DFT results

| compound | symmetry | case | theory | remark | result |
|---|---|---|---|---|---|
| In2TiS5 | P-1, No. 2 | - | r2SCAN+rVV10 | - | bulk modulus K 57 GPa |
| LiGaGe2N4 | Pmn21 | - | HSE06 | - | calculated Eg 3.63 eV |
| Cs2TlAsTe3 | P213, No. 198 | - | r2SCAN+rVV10 | - | formation energy -0.71 eV atom⁻¹ |
| V2MoGe2 | P4/mbm, No. 127 | - | r2SCAN | the magnetic order is undecided | largest atom-resolved magnetic moment 0.61 Bohr magnetons; saturation magnetization 0.18 T; absolute value of the spin polarization at EF 21 %; ferromagnetic stabilization energy relative to the lowest competing magnetic order 3 meV per magnetic atom |
| Mg2FeAl3O8 | Imm2, No. 44 | - | r2SCAN+U | - | magnetic moment per atom 0.00 μ_B/atom |
| VO2 | P21/c, No. 14 | double counting: fixed, bands: r2scan, kelvin: 600 | r2SCAN+DMFT at 600 K with a fixed double counting | - | relative resistivity variation (assumed scattering rate 1/τ → 0.1/τ) 13 %; κe(600 K) from paramagnetic DMFT 3.3 W/(m K) |
| Zn5Te4S | Imm2 | - | strained cells' levels (r2SCAN, without spin-orbit coupling) | - | deformation potential Ξ of the conduction band 5.4 eV |
| KBaBiNbO6 | F-43m, No. 216 | - | G0W0@r2SCAN | - | Fermi-level band narrowing in r2SCAN-based single-shot GW -3 %; occupied quasiparticle bandwidth from one-shot GW on r2SCAN 6.30 eV; quasiparticle residue ZF at the Fermi surface in G₀W₀ starting from r2SCAN 0.60 |